Compound; Symmetry; System; Theory; Result
orthorhombic GeS; No. 62; -; AMSET without the carriers' screening of phonons (r2SCAN's bands fitted to HSE06's, with spin-orbit coupling); "electron mobility at 600 K (AMSET) 32 cm²/Vs; peak n-type thermoelectric power factor S²σ at 600 K from AMSET 30.9 μW/(cm K²); AMSET-predicted Seebeck coefficient α at 600 K for 10¹⁹ cm⁻³ electron doping -435 uV/K; maximum figure of merit zT under electron doping at 600 K using an assumed lattice thermal conductivity 1.06; second-best-axis μ_n at 600 K computed with AMSET 25 cm²/Vs; Fröhlich scattering rate for electrons in the pristine material at 600 K 106.9 per ps"
ordered ZnTe0.8S0.2; No. 44; -; AMSET without the carriers' screening of phonons (r2SCAN's bands fitted to HSE06's, with spin-orbit coupling); "electron mobility at 600 K (AMSET) 152 cm²/Vs; peak n-type thermoelectric power factor S²σ at 600 K from AMSET 4.7 μW/(cm K²); AMSET-predicted Seebeck coefficient α at 600 K for 10¹⁹ cm⁻³ electron doping -165 uV/K; maximum figure of merit zT under electron doping at 600 K using an assumed lattice thermal conductivity 0.24; second-best-axis μ_n at 600 K computed with AMSET 155 cm²/Vs; Fröhlich scattering rate for electrons in the pristine material at 600 K 62.2 per ps"
HfSnO4; No. 13; temperature: 600, bands: hse06, carriers: electrons, doping: 19; AMSET without the carriers' screening of phonons (r2SCAN's bands fitted to HSE06's, with spin-orbit coupling); "electron mobility at 600 K (AMSET) 16 cm²/Vs; second-best-axis μ_n at 600 K computed with AMSET 19 cm²/Vs; relative contribution of polar optical phonons to electron scattering in the pure crystal at 600 K 97 %; Fröhlich scattering rate for electrons in the pristine material at 600 K 209.4 per ps; μ_n from AMSET at 600 K and 10¹⁹ electrons/cm³ 13 cm²/Vs; n-type electrical conductivity from AMSET at a carrier density of 10¹⁹ cm⁻³ and T = 600 K 21 S/cm"
BiCuTe2; Pnma; -; AMSET without the carriers' screening of phonons (r2SCAN's bands fitted to HSE06's, with spin-orbit coupling); "electron mobility at 600 K (AMSET) 22 cm²/Vs; peak n-type thermoelectric power factor S²σ at 600 K from AMSET 28.7 μW/(cm K²); AMSET-predicted Seebeck coefficient α at 600 K for 10¹⁹ cm⁻³ electron doping -408 uV/K; maximum figure of merit zT under electron doping at 600 K using an assumed lattice thermal conductivity 1.02; second-best-axis μ_n at 600 K computed with AMSET 22 cm²/Vs; Fröhlich scattering rate for electrons in the pristine material at 600 K 105.6 per ps"
wurtzite GaN; P63mc; -; AMSET without the carriers' screening of phonons (r2SCAN's bands fitted to HSE06's, with spin-orbit coupling); "electron mobility at 600 K (AMSET) 171 cm²/Vs; peak n-type thermoelectric power factor S²σ at 600 K from AMSET 4.0 μW/(cm K²); AMSET-predicted Seebeck coefficient α at 600 K for 10¹⁹ cm⁻³ electron doping -165 uV/K; maximum figure of merit zT under electron doping at 600 K using an assumed lattice thermal conductivity 0.20; second-best-axis μ_n at 600 K computed with AMSET 168 cm²/Vs; Fröhlich scattering rate for electrons in the pristine material at 600 K 44.0 per ps"
AgMg2InS4; No. 8; -; AMSET without the carriers' screening of phonons (r2SCAN's bands fitted to HSE06's, with spin-orbit coupling); "electron mobility at 600 K (AMSET) 42 cm²/Vs; peak n-type thermoelectric power factor S²σ at 600 K from AMSET 2.9 μW/(cm K²); AMSET-predicted Seebeck coefficient α at 600 K for 10¹⁹ cm⁻³ electron doping -213 uV/K; maximum figure of merit zT under electron doping at 600 K using an assumed lattice thermal conductivity 0.15; second-best-axis μ_n at 600 K computed with AMSET 41 cm²/Vs; Fröhlich scattering rate for electrons in the pristine material at 600 K 153.5 per ps"
HgZn2Se3; Cc; -; AMSET without the carriers' screening of phonons (r2SCAN's bands fitted to HSE06's, with spin-orbit coupling); "electron mobility at 600 K (AMSET) 166 cm²/Vs; peak n-type thermoelectric power factor S²σ at 600 K from AMSET 3.7 μW/(cm K²); AMSET-predicted Seebeck coefficient α at 600 K for 10¹⁹ cm⁻³ electron doping -132 uV/K; maximum figure of merit zT under electron doping at 600 K using an assumed lattice thermal conductivity 0.19; second-best-axis μ_n at 600 K computed with AMSET 164 cm²/Vs; Fröhlich scattering rate for electrons in the pristine material at 600 K 85.7 per ps"
ZnIn3AsSe4; No. 1; -; AMSET without the carriers' screening of phonons (r2SCAN's bands fitted to HSE06's, with spin-orbit coupling); "electron mobility at 600 K (AMSET) 166 cm²/Vs; peak n-type thermoelectric power factor S²σ at 600 K from AMSET 4.8 μW/(cm K²); AMSET-predicted Seebeck coefficient α at 600 K for 10¹⁹ cm⁻³ electron doping -154 uV/K; maximum figure of merit zT under electron doping at 600 K using an assumed lattice thermal conductivity 0.24; second-best-axis μ_n at 600 K computed with AMSET 163 cm²/Vs; Fröhlich scattering rate for electrons in the pristine material at 600 K 68.9 per ps"